Relaxed structures from a DFT study of these cases:
- W on Zn's site with added H near the interface of amorphous Al2O3 on amorphous InGaZn4O7
- W on Zn's site near the interface of amorphous Al2O3 on amorphous InGaZn4O7

They can include metastable forms and reference structures, such as a clean host or a free molecule. Learned potentials proposed many of the starting structures, and made any amorphous part.

A periodic cell (Al52Ga11In11O155WZn43, charge +1, net moment 1 μB), relaxed in r2SCAN:
273
Lattice="11 0 0 0 11 0 0 0 25.5228" pbc="T T T"
Al 3.634 1.363 0.047
Zn 3.577 4.403 0.058
Zn 0.555 1.329 0.205
O 5.53 3.909 0.177
O 8.567 7.755 0.181
Al 10.693 4.578 0.36
Zn 2.248 6.986 0.398
Zn 10.52 7.906 0.441
Zn 5.096 8.65 0.389
Ga 6.653 0.508 0.527
O 7.014 9.738 0.587
In 7.567 5.818 0.671
O 3.218 8.857 0.801
Zn 8.611 2.323 1.423
O 2.985 5.603 1.444
O 6.01 7.202 1.435
O 3.947 1.888 1.704
O 10.41 1.559 1.821
O 6.875 1.375 2.13
O 7.746 3.996 2.063
O 10.842 4.472 2.15
O 0.873 7.606 2.078
In 7.736 8.452 2.128
In 5.69 3.201 2.276
Zn 4.455 6.524 2.378
Zn 1.345 5.697 2.577
O 8.699 6.604 2.575
Zn 2.353 8.904 2.628
Zn 10.676 10.892 2.771
Ga 3.027 0.956 3.03
O 9.523 9.351 2.962
O 1.642 10.683 3.018
Zn 0.309 2.772 3.163
O 4.841 4.877 3.319
Zn 10.458 7.655 3.49
In 8.913 4.815 3.646
O 3.777 7.905 3.617
O 6.937 9.59 3.654
O 2.134 2.424 3.796
O 4.38 10.975 3.79
Zn 6.29 0.629 3.851
O 5.463 2.515 4.368
O 1.922 5.461 4.444
Zn 5.247 8.954 4.421
Ga 8.626 10.009 4.612
O 10.156 3.354 4.697
In 3.396 3.838 4.657
O 10.249 0.164 4.772
Zn 5.702 5.756 4.816
O 0.898 8.364 4.81
O 9.922 6.306 5.048
Zn 2.582 7.291 5.056
Zn 0.999 10.314 5.122
O 7.526 5.02 5.274
O 7.647 0.439 5.361
O 6.308 7.386 5.557
Zn 4.246 0.511 5.66
In 0.34 4.815 5.733
O 8.866 8.64 5.837
Zn 9.382 1.594 5.878
Ga 8.076 6.853 5.918
O 2.389 0.22 6.136
O 4.621 4.661 6.088
In 6.398 3.252 6.173
O 5.028 9.758 6.184
In 10.725 7.924 6.547
O 1.792 3.566 6.608
O 3.211 7.726 6.822
Zn 6.599 10.795 6.89
O 5.354 1.459 6.982
Zn 1.448 1.632 6.956
O 8.16 2.506 7.125
Zn 5.276 8.145 7.21
O 0.515 6.144 7.431
Zn 2.748 9.601 7.368
O 10.632 1.489 7.544
O 0.723 9.451 7.453
O 8.663 6.838 7.745
Zn 4.647 5.137 7.963
Zn 2.278 6.793 8.2
O 6.184 4.021 8.253
O 6.7 9.646 8.439
Zn 4.166 1.155 8.475
Zn 9.666 2.877 8.537
Ga 1.948 3.818 8.469
O 5.57 6.778 8.52
Zn 10.907 10.813 8.526
Zn 6.982 2.309 8.73
O 2.483 2.066 8.761
Zn 7.252 5.599 8.873
Zn 10.185 5.697 8.923
O 3.792 10.284 8.883
O 3.058 5.13 9.055
In 8.264 8.475 9.092
O 0.371 3.953 9.397
O 8.741 4.452 9.389
O 9.427 10.099 9.672
O 5.624 1.376 9.824
O 2.369 7.654 9.874
O 8.516 2.026 10.076
Zn 5.678 10.27 10.065
O 1.046 10.926 10.101
O 10.413 7.066 10.28
Zn 5.447 7.37 10.341
O 7.472 7.095 10.448
In 2.748 9.59 10.595
Ga 8.546 0.363 10.826
In 1.942 1.688 10.813
Ga 5.239 2.567 11.138
Ga 1.058 7.216 11.06
O 3.529 3.197 11.201
Ga 8.362 3.61 11.154
Zn 3.418 5.142 11.153
Zn 0.333 4.405 11.344
O 4.711 8.939 11.25
Zn 10.751 9.933 11.32
O 6.539 3.862 11.429
O 7.104 10.474 11.411
Zn 8.96 6.949 11.726
O 2.996 0.233 11.888
O 9.526 4.88 11.875
O 4.889 6.206 11.857
O 1.677 5.726 12.048
O 1.151 8.786 12.001
O 0.695 2.683 12.145
O 9.81 0.391 12.157
Zn 6.46 5.44 12.657
O 9.367 8.649 12.661
O 5.22 1.538 12.778
Zn 4.731 7.9 12.948
O 8.453 2.522 12.991
Zn 7.74 9.626 12.995
Ga 10.22 1.935 13.136
Al 3.884 0.394 13.313
O 7.981 6.251 13.619
Zn 0.02 8.61 13.657
Zn 9.639 5.251 13.804
O 3.038 7.493 13.869
Al 2.01 6.023 13.969
Zn 1.62 2.793 14.09
O 6.412 8.474 14.093
W 4.894 2.893 14.181
O 2.831 4.391 14.216
O 0.214 6.692 14.159
Ga 7.249 1.965 14.311
O 5.861 4.489 14.322
O 0.363 1.24 14.359
O 3.354 1.702 14.364
O 10.601 3.759 14.417
O 4.212 9.98 14.35
O 7.245 10.869 14.628
O 1.28 9.606 14.83
Al 7.636 7.409 14.939
Al 2.874 8.849 14.966
Al 5.81 9.873 15.267
Al 0.433 0.007 15.543
O 9.133 7.844 15.824
O 8.149 1.86 15.95
O 1.77 5.962 15.902
Al 0.177 6.768 15.978
O 9.786 10.399 15.972
Al 8.22 0.146 16.128
O 4.6 3.181 16.098
Al 10.851 3.863 16.132
Al 2.932 4.501 16.113
Al 5.968 5.022 16.079
O 4.338 5.709 16.087
O 6.8 6.566 16.211
O 1.554 3.256 16.259
O 5.366 0.208 16.583
O 10.143 5.486 16.597
O 3.231 8.383 16.614
O 6.438 9 16.696
O 7.455 4.264 16.9
Al 9.815 8.956 17.002
O 0.958 0.553 17.05
O 0.405 8.189 17.07
Al 4.904 1.792 17.204
O 9.97 3.018 17.325
Al 1.653 2.017 17.544
Al 3.581 6.485 17.505
Al 8.085 2.654 17.559
Al 8.647 5.405 17.588
Al 6.467 7.531 17.81
O 7.769 10.956 17.826
O 3.081 4.723 17.932
Al 1.974 8.653 17.858
O 3.327 1.563 17.963
Al 6.106 10.277 18.02
O 6.241 2.445 18.203
O 5.109 6.545 18.459
O 7.836 6.648 18.557
O 2.471 7.203 18.667
O 9.555 9.434 18.691
O 2.27 10.049 18.854
O 1.162 2.931 18.97
O 8.864 1.909 19.081
Al 10.271 3.103 19.147
O 9.166 4.58 19.137
O 5.948 8.842 19.08
Al 8.988 0.147 19.28
O 5.141 0.212 19.335
Al 3.363 0.37 19.282
Al 2.54 4.184 19.508
Al 5.797 3.128 19.758
O 3.995 3.123 20.115
O 6.5 4.724 20.089
O 1.156 5.3 20.081
Al 5.226 5.946 20.12
Al 10.044 8.509 20.095
Al 8.199 5.651 20.19
O 0.77 8.417 20.163
O 10.711 0.265 20.289
Al 2.045 6.966 20.367
Al 1.219 10.153 20.447
O 9.366 7.004 20.493
O 3.596 5.591 20.65
Al 5.046 8.657 20.6
O 7.792 10.815 20.585
O 2.478 0.434 20.814
Al 6.151 0.371 20.911
O 10.563 3.048 20.972
O 3.324 8.346 21.007
O 5.956 2.099 21.177
O 5.884 7.184 21.208
Al 0.601 4.383 21.453
Al 10.771 1.442 21.697
O 9.558 9.198 21.669
O 5.306 10.01 21.665
Al 4.287 2.647 21.866
O 2.218 3.77 22.055
O 8.389 5.569 22.055
O 1.849 6.641 22.163
Al 9.052 7.311 22.221
Al 8.437 10.49 22.255
O 0.981 10.076 22.383
O 9.257 1.141 22.544
Al 3.307 5.345 22.533
Al 2.377 0.331 22.609
O 3.993 1.158 22.781
O 4.74 4.104 22.821
Al 2.99 8.08 22.78
O 6.855 0.332 22.995
O 1.093 1.627 22.955
O 10.805 4.823 22.986
O 7.65 7.965 23.017
Al 5.995 7.236 23.107
O 4.231 6.839 23.176
O 10.457 7.504 23.305
O 7.568 3.391 23.406
Al 8.973 4.588 23.36
Al 10.643 9.322 23.4
Al 5.085 10.574 23.404
O 3.279 9.857 23.51
Al 7.913 1.673 23.562
Al 0.837 6.36 23.686
Al 1.667 3.272 23.792
O 8.988 9.96 23.921
Al 6.058 4.231 24.013
O 2.295 5.098 24.104
O 5.767 8.88 24.105
O 6.557 5.894 24.219
O 1.953 7.875 24.249
Al 7.718 8.903 24.573
O 3.058 2.75 24.75
Al 2.136 9.583 25.033
O 5.061 0.421 25.098
O 0.42 3.165 25.123
O 9.083 4.729 25.143
O 0.313 9.552 25.113
O 8.02 1.484 25.286
O 0.351 6.145 25.445
O 2.188 0.338 25.509

A periodic cell (Al52Ga11In11O155WZn43, charge +1, net moment 1 μB), relaxed in r2SCAN:
273
Lattice="11 0 0 0 11 0 0 0 25.5228" pbc="T T T"
Al 3.624 1.357 0.058
Zn 3.578 4.403 0.062
Zn 0.557 1.335 0.243
O 5.534 3.915 0.163
O 8.553 7.744 0.163
Al 10.684 4.575 0.366
Zn 2.222 6.993 0.421
Zn 5.083 8.637 0.4
Ga 6.638 0.495 0.528
Zn 10.501 7.896 0.453
O 6.995 9.724 0.594
In 7.553 5.801 0.675
O 3.201 8.854 0.797
Zn 8.613 2.304 1.43
O 2.988 5.601 1.445
O 6.008 7.194 1.425
O 3.946 1.882 1.712
O 10.41 1.548 1.84
O 6.864 1.37 2.128
O 7.747 3.976 2.064
O 0.877 7.597 2.07
In 7.74 8.441 2.14
O 10.848 4.468 2.152
In 5.691 3.192 2.286
Zn 4.464 6.513 2.388
O 8.697 6.587 2.546
Zn 1.356 5.681 2.599
Zn 2.355 8.899 2.653
Zn 10.707 10.893 2.824
O 9.535 9.347 2.987
O 1.668 10.686 3.033
Ga 3.047 0.955 3.067
Zn 0.327 2.77 3.18
O 4.878 4.869 3.327
Zn 10.491 7.665 3.504
In 8.942 4.81 3.636
O 3.803 7.908 3.616
O 6.958 9.577 3.679
Zn 6.335 0.598 3.841
O 2.148 2.423 3.835
O 4.417 10.97 3.801
O 5.426 2.483 4.437
Zn 5.225 9.011 4.438
O 1.945 5.46 4.461
Ga 8.656 10.005 4.643
O 10.192 3.359 4.723
In 3.434 3.849 4.677
O 10.292 0.162 4.814
Zn 5.739 5.791 4.82
O 0.961 8.389 4.793
O 9.944 6.343 5.037
Zn 2.623 7.283 5.068
Zn 1.066 10.337 5.203
O 7.556 5.024 5.261
O 7.667 0.446 5.362
O 6.371 7.417 5.561
Zn 4.359 0.662 5.658
In 0.368 4.834 5.769
Zn 9.409 1.608 5.879
Ga 8.142 6.861 5.906
O 8.916 8.675 5.91
O 2.5 0.328 6.135
O 4.656 4.708 6.095
In 6.452 3.289 6.183
O 5.012 9.813 6.223
In 10.813 7.99 6.548
O 1.876 3.604 6.692
Zn 1.447 1.711 6.809
O 3.294 7.74 6.814
Zn 6.63 10.828 6.913
O 5.429 1.503 7.112
O 8.191 2.493 7.138
Zn 5.354 8.149 7.191
Zn 2.947 9.669 7.324
O 0.592 6.212 7.431
O 0.859 9.554 7.376
O 10.724 1.52 7.574
O 8.682 6.808 7.737
Zn 4.677 5.161 7.967
O 6.232 4.063 8.233
Zn 2.373 6.815 8.193
Zn 9.675 2.903 8.489
Ga 1.982 3.84 8.548
O 5.588 6.802 8.537
O 6.739 9.68 8.453
Zn 0.043 10.841 8.543
Zn 4.202 1.24 8.583
Zn 6.938 2.34 8.766
Zn 7.285 5.627 8.854
Zn 10.223 5.745 8.873
O 3.858 10.357 8.94
In 8.318 8.486 9.022
O 2.633 2.217 9.106
O 3.133 5.136 9.166
O 0.389 4.037 9.407
O 8.798 4.488 9.357
O 9.494 10.109 9.618
O 2.406 7.746 9.83
O 5.617 1.48 10.012
O 8.546 2.043 10.034
Zn 5.689 10.301 10.068
O 10.415 7.142 10.234
O 1.112 10.898 10.204
O 7.521 7.137 10.421
Zn 5.526 7.388 10.36
Ga 8.543 0.353 10.726
In 2.837 9.638 10.659
In 1.951 1.636 10.98
Ga 1.075 7.28 10.954
Ga 8.426 3.673 11.066
Zn 3.526 5.195 11.147
O 6.627 3.966 11.314
Zn 0.347 4.433 11.324
O 4.752 8.932 11.262
Zn 10.726 9.857 11.294
Ga 5.414 2.583 11.43
O 7.125 10.478 11.394
Zn 8.97 6.978 11.705
O 3.324 0.367 11.901
O 9.562 4.938 11.876
O 4.966 6.237 11.92
O 3.841 3.412 11.997
O 1.698 5.798 11.976
O 1.186 8.775 12.026
O 9.775 0.335 12.09
O 0.595 2.673 12.148
Zn 6.525 5.398 12.677
O 9.393 8.652 12.674
O 8.381 2.534 12.882
Zn 4.782 7.921 12.95
Zn 7.758 9.654 13.005
Ga 10.076 1.85 13.06
O 5.47 1.773 13.272
Al 4.004 0.594 13.467
O 7.996 6.308 13.632
Zn 0.029 8.594 13.66
Zn 9.589 5.267 13.809
Al 1.978 6.146 13.778
O 3.072 7.532 13.895
Zn 1.339 2.736 14.083
W 4.322 3.457 14.15
O 6.354 8.433 14.099
Ga 7.127 2.3 14.218
O 6.361 4.103 14.212
O 2.478 4.45 14.185
O 3.096 1.87 14.258
O 0.289 6.668 14.268
O 0.101 1.209 14.402
O 10.46 3.749 14.444
O 4.195 10.075 14.402
O 7.191 10.789 14.605
O 1.261 9.617 14.826
Al 7.521 7.355 15.001
Al 2.879 8.919 14.963
Al 5.817 9.812 15.273
Al 0.341 10.96 15.544
O 4.364 4.978 15.608
O 7.976 1.898 15.832
O 5.257 2.766 15.824
O 9.032 7.693 15.93
Al 8.159 0.174 16.024
Al 6.126 4.661 15.97
O 9.702 10.338 15.953
Al 10.699 3.752 16.145
Al 2.671 4.524 16.124
O 1.952 6.151 16.124
O 6.541 6.402 16.106
Al 0.246 6.748 16.075
O 1.431 3.244 16.263
O 5.337 0.034 16.633
O 3.215 8.397 16.621
O 10.266 5.419 16.698
O 6.553 8.897 16.668
O 7.593 4.22 16.933
O 0.944 0.527 17.014
Al 9.696 8.91 17.006
O 0.348 8.235 17.072
Al 4.979 1.673 17.153
O 9.9 2.865 17.349
Al 1.644 1.977 17.536
Al 3.355 6.532 17.462
Al 8.032 2.553 17.572
Al 8.729 5.372 17.645
Al 6.38 7.405 17.71
O 7.753 0.037 17.769
O 3.353 1.566 17.885
O 3.077 4.714 17.864
Al 1.919 8.722 17.858
Al 6.139 10.193 18.028
O 6.232 2.414 18.214
O 4.967 6.46 18.288
O 7.764 6.581 18.494
O 2.367 7.251 18.677
O 9.476 9.44 18.684
O 1.156 2.92 18.941
O 2.252 10.096 18.851
O 5.848 8.744 19.013
O 8.791 1.922 19.165
Al 10.24 3.062 19.181
O 9.217 4.593 19.19
O 5.146 0.173 19.336
Al 8.954 0.157 19.284
Al 3.377 0.401 19.275
Al 2.534 4.189 19.486
Al 5.771 3.111 19.751
O 6.458 4.724 20.036
Al 5.176 5.946 20.013
O 3.964 3.101 20.079
O 1.136 5.285 20.066
Al 9.997 8.543 20.094
Al 8.154 5.644 20.189
O 0.723 8.442 20.16
O 10.688 0.267 20.264
Al 1.99 6.977 20.375
Al 1.203 10.171 20.448
O 9.258 7.055 20.452
O 3.564 5.58 20.587
Al 5.002 8.649 20.58
O 7.753 10.774 20.569
O 2.47 0.454 20.807
Al 6.127 0.365 20.936
O 10.582 3.012 20.977
O 3.278 8.347 20.995
O 5.842 7.157 21.14
O 5.918 2.096 21.172
Al 0.606 4.359 21.45
Al 10.762 1.411 21.715
O 9.548 9.212 21.676
O 5.283 9.983 21.661
Al 4.238 2.65 21.858
O 2.235 3.751 22.04
O 8.395 5.559 22.037
O 1.833 6.624 22.152
Al 9.028 7.308 22.205
Al 8.401 10.472 22.256
O 0.948 10.107 22.37
O 9.233 1.12 22.532
Al 3.301 5.337 22.516
Al 2.363 0.336 22.613
O 3.981 1.152 22.774
O 4.732 4.106 22.795
Al 2.975 8.075 22.777
O 6.826 0.331 22.967
O 1.086 1.633 22.959
O 10.804 4.805 22.974
O 7.619 7.976 22.976
O 4.219 6.834 23.134
Al 5.978 7.224 23.075
O 10.446 7.493 23.272
O 7.561 3.384 23.387
Al 8.968 4.58 23.357
Al 10.616 9.317 23.396
Al 5.06 10.557 23.406
O 3.255 9.848 23.497
Al 7.896 1.665 23.558
Al 0.827 6.352 23.685
Al 1.665 3.27 23.802
O 8.954 9.949 23.921
Al 6.049 4.229 23.996
O 2.289 5.088 24.087
O 5.747 8.866 24.102
O 6.553 5.892 24.184
O 1.945 7.86 24.241
Al 7.69 8.884 24.572
O 3.063 2.748 24.75
Al 2.118 9.575 25.034
O 5.047 0.41 25.092
O 0.421 3.164 25.132
O 9.077 4.722 25.134
O 0.297 9.532 25.096
O 7.999 1.474 25.28
O 0.338 6.141 25.434
O 2.176 0.335 25.489

A periodic cell (Al52Ga11In11O155WZn43, charge +2), relaxed in r2SCAN:
273
Lattice="11 0 0 0 11 0 0 0 25.5228" pbc="T T T"
O 2.175 0.329 0.028
Al 3.614 1.362 0.058
Zn 3.552 4.398 0.05
Zn 0.538 1.323 0.203
O 5.517 3.918 0.177
O 8.542 7.736 0.189
Al 10.677 4.573 0.361
Zn 2.227 6.976 0.41
Zn 10.504 7.9 0.408
Zn 5.084 8.655 0.405
Ga 6.647 0.512 0.52
In 7.534 5.807 0.649
O 7.006 9.742 0.599
O 3.209 8.849 0.822
Zn 8.61 2.346 1.413
O 6.017 7.192 1.446
O 2.972 5.587 1.457
O 3.932 1.907 1.712
O 10.405 1.578 1.834
O 6.86 1.401 2.125
O 7.744 4.024 2.075
O 0.882 7.596 2.056
In 7.736 8.45 2.127
O 10.831 4.478 2.158
In 5.679 3.213 2.262
Zn 4.443 6.524 2.36
Zn 1.34 5.698 2.601
O 8.765 6.657 2.647
Zn 2.332 8.895 2.653
Zn 10.688 10.909 2.779
Ga 3.017 0.961 3.032
O 9.512 9.385 2.953
O 1.643 10.687 3.051
Zn 0.33 2.78 3.16
O 4.868 4.891 3.322
Zn 10.456 7.673 3.445
In 8.963 4.828 3.638
O 3.778 7.886 3.633
O 6.92 9.571 3.658
Zn 6.292 0.599 3.804
O 2.14 2.432 3.828
O 4.384 10.984 3.784
O 5.387 2.51 4.404
Zn 5.202 9 4.409
O 1.924 5.438 4.476
In 3.433 3.851 4.639
Ga 8.625 10.013 4.6
O 10.2 3.368 4.718
O 0.932 8.351 4.745
O 10.249 0.167 4.778
Zn 5.692 5.84 4.802
O 9.963 6.284 5.123
Zn 2.6 7.268 5.08
O 7.527 5.071 5.223
Zn 1.005 10.316 5.173
O 7.618 0.44 5.329
Zn 4.272 0.632 5.634
O 6.327 7.429 5.601
Zn 9.388 1.615 5.799
In 0.383 4.794 5.806
O 8.893 8.656 5.832
Ga 8.106 6.873 5.888
O 2.431 0.296 6.148
In 6.405 3.338 6.106
O 4.619 4.729 6.087
O 4.925 9.786 6.18
In 10.772 7.894 6.483
O 1.839 3.578 6.745
Zn 6.532 10.823 6.821
O 3.223 7.676 6.865
Zn 1.45 1.665 6.957
O 8.166 2.552 6.997
O 5.337 1.511 7.075
Zn 5.271 8.162 7.205
O 0.768 9.49 7.272
Zn 2.839 9.621 7.301
O 10.645 1.485 7.529
O 0.577 6.184 7.507
O 8.701 6.883 7.729
Zn 4.677 5.151 7.977
O 6.253 4.069 8.196
Zn 2.356 6.756 8.289
Zn 9.624 2.905 8.372
O 6.641 9.717 8.386
Zn 10.901 10.755 8.412
Zn 6.846 2.234 8.547
O 5.602 6.809 8.547
Zn 4.067 1.127 8.55
Ga 1.989 3.757 8.614
Zn 7.303 5.665 8.76
In 8.216 8.569 8.919
O 3.842 10.226 8.877
O 2.437 2.028 9.049
Zn 10.334 5.759 9.005
O 3.176 5.02 9.219
O 8.837 4.559 9.252
O 0.385 3.971 9.444
O 9.45 10.085 9.606
O 5.573 1.401 9.838
O 8.405 2.025 9.823
O 1.096 10.608 9.945
O 2.407 7.55 9.994
Zn 5.734 10.335 10.074
O 7.586 7.225 10.396
Zn 5.571 7.453 10.359
In 2.839 9.534 10.604
Ga 8.677 0.477 10.766
Ga 8.466 3.626 10.811
O 10.496 6.639 10.756
In 1.466 1.382 10.908
Zn 3.582 5.228 11.215
Ga 5.595 2.475 11.267
O 6.754 3.912 11.328
Ga 1.165 7.17 11.274
O 4.81 9.006 11.291
Zn 10.731 9.913 11.276
O 7.248 10.555 11.341
Zn 0.525 4.372 11.368
O 10.283 0.912 11.591
Zn 8.923 7.342 11.769
O 2.988 0.247 11.867
O 5.053 6.299 11.869
O 9.723 3.996 12.044
O 1.169 8.813 12.047
O 4.22 3.501 12.062
O 1.862 5.673 12.182
O 1.154 2.808 12.294
Zn 6.592 5.412 12.594
O 9.421 9.021 12.648
O 5.382 1.442 12.838
O 8.224 1.951 13.038
Zn 4.78 7.915 12.995
Zn 7.642 9.793 13.032
Ga 10.062 2.224 13.107
Al 3.94 0.393 13.272
O 8.139 6.337 13.447
Zn 9.757 5.274 13.628
Zn 0.03 8.665 13.688
W 4.576 3.135 13.926
O 3.058 7.503 13.889
Al 2.08 6.011 14.024
O 0.208 6.713 14.091
O 6.45 8.458 14.076
O 0.133 1.183 14.23
Zn 1.541 2.589 14.21
O 5.866 4.484 14.22
O 3.359 1.7 14.327
Ga 6.957 1.829 14.342
O 3.007 4.334 14.319
O 4.2 9.97 14.332
O 10.516 3.736 14.44
O 7.132 10.829 14.692
O 1.261 9.652 14.837
Al 7.663 7.371 14.898
Al 2.846 8.878 14.968
Al 5.742 9.831 15.318
Al 0.324 0.034 15.487
O 1.698 5.868 15.828
O 9.166 7.83 15.757
Al 0.12 6.759 15.933
O 7.937 1.854 15.978
O 9.71 10.396 15.976
O 4.597 3.276 16.091
Al 10.816 3.868 16.148
Al 5.911 4.944 16.055
O 4.318 5.761 16.094
O 6.82 6.497 16.139
Al 8.152 0.157 16.157
O 1.539 3.233 16.217
Al 2.979 4.464 16.195
O 5.299 0.182 16.604
O 10.107 5.48 16.585
O 3.193 8.388 16.607
O 6.373 8.948 16.71
O 7.398 4.247 16.925
O 0.912 0.589 16.964
O 0.385 8.168 17.037
Al 9.792 8.944 16.991
Al 4.872 1.83 17.127
O 9.913 2.99 17.299
Al 1.628 2.006 17.535
Al 3.593 6.507 17.535
Al 8.005 2.644 17.572
Al 8.606 5.379 17.572
Al 6.452 7.499 17.804
O 7.716 10.912 17.846
O 3.306 1.573 17.936
Al 1.936 8.658 17.854
O 3.047 4.752 17.961
Al 6.048 10.257 18.043
O 6.183 2.417 18.209
O 5.113 6.513 18.47
O 7.831 6.644 18.534
O 2.463 7.221 18.671
O 9.539 9.42 18.678
O 2.211 10.079 18.822
O 1.123 2.94 18.938
O 8.818 1.892 19.073
Al 10.228 3.082 19.132
O 9.142 4.566 19.124
O 5.92 8.812 19.089
Al 8.945 0.13 19.282
Al 3.334 0.38 19.267
O 5.096 0.174 19.364
Al 2.514 4.187 19.533
Al 5.759 3.113 19.758
O 3.958 3.113 20.119
O 6.482 4.705 20.092
O 1.131 5.305 20.086
Al 5.214 5.931 20.139
O 0.748 8.416 20.146
Al 10.02 8.5 20.091
Al 8.184 5.635 20.186
O 10.678 0.26 20.28
Al 2.022 6.972 20.372
Al 1.188 10.156 20.435
O 9.339 6.996 20.49
Al 5.024 8.65 20.611
O 7.76 10.8 20.595
O 3.575 5.588 20.653
O 2.451 0.434 20.803
Al 6.116 0.356 20.921
O 10.54 3.036 20.958
O 3.298 8.349 21.012
O 5.924 2.086 21.179
O 5.863 7.174 21.219
Al 0.566 4.378 21.449
Al 10.746 1.434 21.693
O 9.537 9.19 21.668
O 5.293 9.989 21.692
Al 4.261 2.635 21.869
O 2.186 3.768 22.049
O 8.372 5.559 22.053
O 1.827 6.644 22.168
Al 9.029 7.304 22.221
Al 8.411 10.479 22.26
O 0.962 10.067 22.37
O 9.236 1.131 22.544
Al 3.283 5.343 22.534
Al 2.355 0.32 22.599
O 3.969 1.146 22.784
O 4.712 4.096 22.82
Al 2.966 8.08 22.788
O 6.834 0.327 23.014
O 1.071 1.616 22.955
O 10.782 4.813 22.988
O 7.63 7.959 23.021
Al 5.971 7.235 23.111
O 4.208 6.837 23.181
O 10.436 7.499 23.31
O 7.547 3.385 23.406
Al 8.953 4.58 23.361
Al 10.625 9.319 23.393
Al 5.064 10.569 23.418
O 3.254 9.854 23.525
Al 7.898 1.668 23.563
Al 0.818 6.355 23.687
Al 1.643 3.263 23.787
O 8.97 9.95 23.925
Al 6.035 4.223 24.002
O 2.273 5.089 24.104
O 5.752 8.873 24.124
O 6.536 5.886 24.212
O 1.935 7.868 24.264
Al 7.697 8.896 24.577
O 3.036 2.741 24.749
O 5.045 0.422 25.112
O 0.401 3.158 25.127
O 9.063 4.718 25.149
O 0.297 9.555 25.108
Al 2.123 9.578 25.051
O 8.016 1.489 25.291
O 0.33 6.137 25.443
